Calculated properties

a shorted capacitor of polar (Pca21) Hf0.5Zr0.5O2 (001) between Mo(110) electrodes, 8 cation planes thick, ordered alloy, bcc Mo strained to fit the film, abrupt single-domain model, polarization counted from cubic fluorite, with 1/2 F added for each outermost cation at its top interface, polarized away from the top interface by r2SCAN+rVV10 (remark: the same calculation in HSE06 missed its lab check) -> electron SBH at the interface on the tail side of the polarization vector 1.40 eV, Schottky barrier for electrons ΦBn (P toward the contact) 1.51 eV, hole barrier Φh at the interface with negative bound polarization charge 3.20 eV, Schottky barrier for holes ΦBp (P toward the contact) 3.09 eV
orthorhombic (Pca2_1) Hf₀.₅Zr₀.₅O₂(001) ferroelectric capacitor with W(110) electrodes at zero bias, 8 cation planes thick, ordered alloy, bcc W strained to fit the film, abrupt single-domain model, polarization counted from cubic fluorite, with 1 O added for each outermost cation at its top interface, polarized toward the top interface by r2SCAN+rVV10 (remark: the same calculation in HSE06 missed its lab check) -> electron SBH at the interface on the tail side of the polarization vector 1.49 eV, Schottky barrier for electrons ΦBn (P toward the contact) 1.42 eV, hole barrier Φh at the interface with negative bound polarization charge 3.11 eV, Schottky barrier for holes ΦBp (P toward the contact) 3.18 eV
short-circuited NbN(111)/wz-ZnO(0001)/NbN(111) heterostructure with each electrode terminated by its N plane, 8 cation planes thick, rock-salt NbN strained to fit the film, abrupt single-domain model by HSE06 band edges on the r2SCAN+rVV10 line-up (remark: this method missed its lab check; an electrode reconstructed; sensitive to the k-mesh; carriers spilled into the film in r2SCAN+rVV10, so barriers and fields reflect a pinned band edge, not the interface) -> electron SBH at the interface on the tail side of the polarization vector -0.14 eV, Schottky barrier for electrons ΦBn (P toward the contact) 0.41 eV, hole barrier Φh at the interface with negative bound polarization charge 2.69 eV, Schottky barrier for holes ΦBp (P toward the contact) 2.14 eV
tetragonal (P4mm) BaTiO₃(001) sandwiched between RuO₂-terminated SrRuO₃(001) electrodes under short-circuit conditions, 25 cation planes thick, ending in BaO, cubic perovskite SrRuO3 strained to fit the film, abrupt single-domain model by TASK on r2SCAN+rVV10 geometries (remark: the same calculation in HSE06 missed its lab check; sensitive to spin; a band edge is near the Fermi level in r2SCAN+rVV10, so carriers may spill into the film) -> electron SBH at the interface on the tail side of the polarization vector 1.36 eV, Schottky barrier for electrons ΦBn (P toward the contact) 0.34 eV, hole barrier Φh at the interface with negative bound polarization charge 1.25 eV, Schottky barrier for holes ΦBp (P toward the contact) 2.27 eV
orthorhombic (Pca2_1) HfO₂(001) ferroelectric capacitor with Hf(0001) electrodes at zero bias, 8 cation planes thick, hcp Hf strained to fit the film, abrupt single-domain model, polarization counted from cubic fluorite by HSE06 band edges on the r2SCAN+rVV10 line-up (remark: this method missed its lab check; the electrode is strained by up to 5.6%) -> electron SBH at the interface on the tail side of the polarization vector 1.67 eV, Schottky barrier for electrons ΦBn (P toward the contact) 2.10 eV, hole barrier Φh at the interface with negative bound polarization charge 4.49 eV, Schottky barrier for holes ΦBp (P toward the contact) 4.06 eV
a shorted capacitor of tetragonal (P4mm) KNbO3 (001) between Al(001) electrodes, 16 cation planes thick, ending in NbO2 below and KO above, fcc Al strained to fit the film, abrupt single-domain model, polarized away from the top interface by TASK on r2SCAN+rVV10 geometries (remark: the same calculation in HSE06 missed its lab check; an electrode reconstructed; sensitive to the k-mesh; carriers spilled into the film in r2SCAN+rVV10, so barriers and fields reflect a pinned band edge, not the interface) -> electron SBH at the interface on the tail side of the polarization vector 0.02 eV, Schottky barrier for electrons ΦBn (P toward the contact) -0.46 eV, hole barrier Φh at the interface with negative bound polarization charge 2.41 eV, Schottky barrier for holes ΦBp (P toward the contact) 2.90 eV
polar tetragonal (P4mm) PbTiO₃(001) slab between the (001) faces of two short-circuited iridium electrodes, 17 cation planes thick, ending in PbO, fcc Ir strained to fit the film, abrupt single-domain model by HSE06 band edges on the r2SCAN+rVV10 line-up (remark: this method missed its lab check) -> electron SBH at the interface on the tail side of the polarization vector 1.29 eV, Schottky barrier for electrons ΦBn (P toward the contact) 1.49 eV, hole barrier Φh at the interface with negative bound polarization charge 1.67 eV, Schottky barrier for holes ΦBp (P toward the contact) 1.46 eV
polar tetragonal (P4mm) PbTiO₃(001) slab between the (001) faces of two short-circuited platinum electrodes, 17 cation planes thick, ending in TiO2, fcc Pt strained to fit the film, abrupt single-domain model, with Sn in place of all the outermost cations at its top interface, polarized toward the top interface by HSE06 band edges on the r2SCAN+rVV10 line-up (remark: this method missed its lab check; carriers spilled into the film in r2SCAN+rVV10, so barriers and fields reflect a pinned band edge, not the interface) -> electron SBH at the interface on the tail side of the polarization vector 1.72 eV, Schottky barrier for electrons ΦBn (P toward the contact) 2.97 eV, hole barrier Φh at the interface with negative bound polarization charge 1.27 eV, Schottky barrier for holes ΦBp (P toward the contact) 0.01 eV
wurtzite Al₀.₆₇Sc₀.₃₃N(0001) capacitor with short-circuited Al(111) electrodes, 8 cation planes thick, ordered alloy with zigzag chains of the rarer cation, fcc Al strained to fit the film, abrupt single-domain model, with 1/3 N added for each outermost cation at its top interface, polarized toward the top interface by LDA on r2SCAN+rVV10 geometries (remark: the same calculation in HSE06 missed its lab check; an electrode reconstructed) -> electron SBH at the interface on the tail side of the polarization vector 0.59 eV, Schottky barrier for electrons ΦBn (P toward the contact) 0.57 eV, hole barrier Φh at the interface with negative bound polarization charge 2.18 eV, Schottky barrier for holes ΦBp (P toward the contact) 2.20 eV
orthorhombic (Pca2_1) Hf₀.₅Zr₀.₅O₂(001) ferroelectric capacitor with Al(111) electrodes at zero bias, 8 cation planes thick, ordered alloy, fcc Al strained to fit the film, abrupt single-domain model, polarization counted from cubic fluorite by PBEsol on r2SCAN+rVV10 geometries (remark: the same calculation in HSE06 missed its lab check; the electrode is strained by up to 6.9%) -> electron SBH at the interface on the tail side of the polarization vector 1.24 eV, Schottky barrier for electrons ΦBn (P toward the contact) 1.26 eV, hole barrier Φh at the interface with negative bound polarization charge 2.77 eV, Schottky barrier for holes ΦBp (P toward the contact) 2.76 eV
wurtzite Al₀.₆₇Sc₀.₃₃N(0001) capacitor with short-circuited Pt(111) electrodes, 10 cation planes thick, ordered alloy with zigzag chains of the rarer cation, fcc Pt strained to fit the film, abrupt single-domain model by LDA on r2SCAN+rVV10 geometries (remark: the same calculation in HSE06 missed its lab check) -> electron SBH at the interface on the tail side of the polarization vector 1.53 eV, Schottky barrier for electrons ΦBn (P toward the contact) 1.81 eV, hole barrier Φh at the interface with negative bound polarization charge 1.27 eV, Schottky barrier for holes ΦBp (P toward the contact) 0.98 eV
a shorted capacitor of wurtzite Zn0.67Mg0.33O (0001) between Ta-ended TaN(111) electrodes, 8 cation planes thick, ordered alloy with zigzag chains of the rarer cation, rock-salt TaN strained to fit the film, single domain by r2SCAN+rVV10 (remark: the same calculation in HSE06 missed its lab check; an interface reacted; carriers spilled into the film in r2SCAN+rVV10, so barriers and fields reflect a pinned band edge, not the interface) -> electron SBH at the interface on the tail side of the polarization vector 0.06 eV, Schottky barrier for electrons ΦBn (P toward the contact) -0.40 eV, hole barrier Φh at the interface with negative bound polarization charge 2.09 eV, Schottky barrier for holes ΦBp (P toward the contact) 2.55 eV